Computed values

We ran r2SCAN meta-GGA on NbIr3 (Pm-3m) and found that its field gradient Vzz (Ir) is -1.66 ×10²¹ V/m², its field gradient's asymmetry (Ir) is 0.00, its quadrupole coupling size (Ir) is 32.8 MHz and its highest NQR line (Ir) is 16.4 MHz.
We ran r2SCAN meta-GGA on IrSr$_{6}$Ba$_{8}$ (R$\bar{3}$) and found that its field gradient Vzz (Sr) is -0.68 ×10²¹ V/m², its field gradient's asymmetry (Sr) is 0.54, its quadrupole coupling size (Sr) is 5.04 MHz, its highest NQR line (Sr) is 0.820 MHz, its field gradient Vzz (Ir) is -4.92 ×10²¹ V/m² and its field gradient's asymmetry (Ir) is 0.00.
When Ni2IrSn4 (R-3m) is calculated with r2SCAN meta-GGA, the field gradient Vzz (Ir) is -24.4 ×10²¹ V/m², the field gradient's asymmetry (Ir) is 0.00, the quadrupole coupling size (Ir) is 481 MHz and the highest NQR line (Ir) is 240 MHz.
We ran r²SCAN+rVV10 on ScAuRbTe$_{3}$ (P2$_{1}$/m) and found that its field gradient Vzz (Au) is -12.2 ×10²¹ V/m² and its field gradient's asymmetry (Au) is 0.13.
We ran r2SCAN meta-GGA on Mg2IrPt (P4/mmm) and found that its field gradient Vzz (Ir) is 4.99 ×10²¹ V/m² and its field gradient's asymmetry (Ir) is 0.00.
When Al$_{2}$AuNi (P4/mmm) is calculated with r2SCAN meta-GGA, the field gradient Vzz (Au) is -0.38 ×10²¹ V/m² and the field gradient's asymmetry (Au) is 0.00.
When CaMnIrSi2 (I-4m2) is calculated with r2SCAN meta-GGA, the field gradient Vzz (Mn) is 0.57 ×10²¹ V/m².
When AuRbBr$_{4}$ (P2$_{1}$/c) is calculated with r²SCAN+rVV10, the field gradient Vzz (Au) is 5.01 ×10²¹ V/m² and the field gradient's asymmetry (Au) is 0.59.
When In$_{7}$Ir$_{2}$Zr (I4/mmm) is calculated with r2SCAN meta-GGA, the field gradient Vzz (Ir) is -4.85 ×10²¹ V/m² and the field gradient's asymmetry (Ir) is 0.00.
When PtY$_{3}$Te (P2$_{1}$/m) is calculated with r²SCAN+rVV10, the field gradient Vzz (Pt) is -38.4 ×10²¹ V/m² and the field gradient's asymmetry (Pt) is 0.42.
When LaScPt2Sn2 (P-3m1) is calculated with r2SCAN meta-GGA, the field gradient Vzz (Pt) is 17.9 ×10²¹ V/m² and the field gradient's asymmetry (Pt) is 0.00.
We ran r2SCAN meta-GGA on Al$_{3}$AuSr (I4mm) and found that its field gradient Vzz (Au) is -7.27 ×10²¹ V/m² and its field gradient's asymmetry (Au) is 0.00.
We ran r2SCAN meta-GGA on Au$_{2}$RaO$_{4}$ (I4$_{1}$/a) and found that its field gradient Vzz (Au) is 13.5 ×10²¹ V/m², its field gradient's asymmetry (Au) is 0.32, its quadrupole coupling size (Au) is 178 MHz and its highest NQR line (Au) is 90.5 MHz.
We ran r2SCAN meta-GGA on IrYBN (P4/nmm) and found that its field gradient Vzz (B) is -0.98 ×10²¹ V/m², its quadrupole coupling size (B) is 0.965 MHz and its highest NQR line (B) is 0.483 MHz.
When PbOsP$_{2}$O$_{8}$ (C2/m) is calculated with r2SCAN meta-GGA, the field gradient Vzz (Os) is -35.0 ×10²¹ V/m², the field gradient's asymmetry (Os) is 0.63, the quadrupole coupling size (Os) is 728 MHz and the highest NQR line (Os) is 387 MHz.
When Au$_{2}$RhBa$_{5}$ (Pbam) is calculated with r2SCAN meta-GGA, the field gradient Vzz (Au) is -11.0 ×10²¹ V/m², the field gradient's asymmetry (Au) is 0.38, the quadrupole coupling size (Au) is 145 MHz and the highest NQR line (Au) is 74.3 MHz.
When Ir$_{2}$TiSc (P4/mmm) is calculated with r2SCAN meta-GGA, the field gradient Vzz (Ir) is -10.6 ×10²¹ V/m², the field gradient's asymmetry (Ir) is 0.93, the quadrupole coupling size (Ir) is 209 MHz and the highest NQR line (Ir) is 119 MHz.
We ran r2SCAN meta-GGA on SrOsO3 (C2/m) and found that its field gradient Vzz (Os) is 68.1 ×10²¹ V/m² and its field gradient's asymmetry (Os) is 0.03.
When In$_{3}$Ir$_{2}$Zr$_{2}$Y (Amm2) is calculated with r2SCAN meta-GGA, the field gradient Vzz (Ir) is 28.5 ×10²¹ V/m², the field gradient's asymmetry (Ir) is 0.13, the quadrupole coupling size (Ir) is 562 MHz and the highest NQR line (Ir) is 282 MHz.
When La5AuGe3 (P-62m) is calculated with r2SCAN meta-GGA, the field gradient Vzz (Au) is -5.53 ×10²¹ V/m², the field gradient's asymmetry (Au) is 0.00, the quadrupole coupling size (Au) is 73.2 MHz and the highest NQR line (Au) is 36.6 MHz.
When Cu5Au (Cmmm) is calculated with r2SCAN meta-GGA, the field gradient Vzz (Au) is -0.59 ×10²¹ V/m², the field gradient's asymmetry (Au) is 0.53, the quadrupole coupling size (Au) is 7.80 MHz and the highest NQR line (Au) is 4.08 MHz.
When Cd$_{2}$Au$_{4}$La (I4/mmm) is calculated with r2SCAN meta-GGA, the field gradient Vzz (Au) is 10.2 ×10²¹ V/m² and the field gradient's asymmetry (Au) is 0.03.
We ran r2SCAN meta-GGA on PtPdZr$_{2}$ (Pmn2$_{1}$) and found that its field gradient Vzz (Pt) is 25.2 ×10²¹ V/m² and its field gradient's asymmetry (Pt) is 0.08.
We ran r²SCAN+rVV10 on InHg$_{2}$NaS$_{4}$ (I$\bar{4}$2m) and found that its field gradient Vzz (Hg) is 7.11 ×10²¹ V/m² and its field gradient's asymmetry (Hg) is 0.00.
When AuRhCa$_{2}$ (P4/mmm) is calculated with r2SCAN meta-GGA, the field gradient Vzz (Au) is 9.52 ×10²¹ V/m², the field gradient's asymmetry (Au) is 0.00, the quadrupole coupling size (Au) is 126 MHz and the highest NQR line (Au) is 63.0 MHz.
We ran r2SCAN meta-GGA on AuPtLa$_{2}$Ge$_{4}$ (Amm2) and found that its field gradient Vzz (Pt) is -3.40 ×10²¹ V/m², its field gradient's asymmetry (Pt) is 0.01, its field gradient Vzz (Au) is -6.98 ×10²¹ V/m², its field gradient's asymmetry (Au) is 0.38, its quadrupole coupling size (Au) is 92.3 MHz and its highest NQR line (Au) is 47.2 MHz.
When In$_{3}$Au$_{2}$Sr$_{3}$ (Cmcm) is calculated with r2SCAN meta-GGA, the field gradient Vzz (Au) is 19.9 ×10²¹ V/m², the field gradient's asymmetry (Au) is 0.12, the quadrupole coupling size (Au) is 264 MHz and the highest NQR line (Au) is 132 MHz.
When ZnPtMg$_{2}$ (Pmmn) is calculated with r2SCAN meta-GGA, the field gradient Vzz (Pt) is 6.33 ×10²¹ V/m² and the field gradient's asymmetry (Pt) is 0.28.
We ran r²SCAN+rVV10 on monoclinic C13H8AuN3S2 (No. 5) and found that its field gradient Vzz (Au) is 22.9 ×10²¹ V/m², its field gradient's asymmetry (Au) is 0.65, its quadrupole coupling size (Au) is 303 MHz and its highest NQR line (Au) is 162 MHz.
We ran r2SCAN meta-GGA on Al$_{2}$GaAuCa (I4mm) and found that its field gradient Vzz (Au) is -16.2 ×10²¹ V/m² and its field gradient's asymmetry (Au) is 0.00.
We ran r2SCAN meta-GGA on HfPd4Pt4 (I4/mmm) and found that its field gradient Vzz (Hf) is -6.84 ×10²¹ V/m², its quadrupole coupling size (Hf) is 557 MHz and its highest NQR line (Hf) is 119 MHz.
We ran r2SCAN meta-GGA on RuOsP4 (P2/m) and found that its field gradient Vzz (Os) is 41.0 ×10²¹ V/m² and its field gradient's asymmetry (Os) is 0.70.